Compound, Symmetry, Case, Method, Remark, Result
P at an Ru site in a-Ru46W28N26, -, arithmetic mean over sites, r2SCAN, a learned potential made the glass, QTAIM charge of P -0.42 e; Bader volume of P 14.5 Å^3; magnetic moment per P atom 0 μ_B; minimum interatomic distance to P 2.35 angstrom
zinc blende gallium monophosphide, -, "H_i–O_P, charge state +2", r2SCAN, -, "P Bader charge averaged over 2 atoms located 3.8 Å from the center of the defect -0.80 e; P Bader charge averaged over 2 atoms located 3.9 Å from the center of the defect -0.79 e; P Bader charge averaged over 2 atoms located 4.1 Å from the center of the defect -0.78 e; P Bader charge (one atom, 4.7 Å from the defect center) -0.78 e"
P at an Ru site in a-Ru50Zr50, -, arithmetic mean over sites, r2SCAN, a learned potential made the glass, QTAIM charge of P -1.35 e; Bader volume of P 20.0 Å^3; magnetic moment per P atom 0 μ_B; minimum interatomic distance to P 2.51 angstrom
clean InP(110), -, "surface P atom (bonded to 3 In, and to C of the adsorbate; 0.3 Å below the adsorbate-free surface's top heavy atom) beside reacted InMe3 (split into C2H6In (on In and P) and CH3 (on P)), adsorbed at an areal density of 0.68/nm²", r²SCAN on r²SCAN+rVV10 geometries, other products may be lower, "initial-state Bader charge of P (no core hole) -0.16 e; Bader charge on core-ionised P, counting the hole's positive charge -0.50 e"
4H-carborundum, -, "P_Si–Ge_Si, 4H polytype, charge +1, on the Si site with 4 C at 1.89 to 1.90 Å and the Si site with 4 C at 1.88 to 1.89 Å, atom: P with 4 C at 1.81 to 1.82 Å, part of the defect", r2SCAN, -, ground-state partial charge on phosphorus from Bader analysis 2.41 e
zircon-type hafnium(IV) silicate, -, "Si_Hf–P_Si, charge -1, atom: P with 4 O at 1.50 to 1.56 Å, part of the defect", r2SCAN, -, ground-state partial charge on phosphorus from Bader analysis 3.74 e
RhSi (rhodium monosilicide), Pnma, "migration of the P interstitial, P substitutional on a Si site by kick-out in the ground state, highest saddle of [010] migration, P coordinated by 6 Rh + 4 Si, host Si atoms off their lattice sites", r2SCAN, -, q_Bader(P) -0.50 e; P Bader volume 13.6 Å^3
bare W(110), -, "P atom (bonded to 3 H, and to W of the surface) of intact adsorbed PH3, coverage 0.88 per nm²", r²SCAN on r²SCAN+rVV10 geometries, "at best metastable, as a reacted form is lower", "initial-state Bader charge of P (no core hole) 1.39 e; Bader charge on core-ionised P, counting the hole's positive charge 0.15 e; Bader electron gain ΔN of the adsorbate in response to core ionization (overestimates the transferred charge) 0.73"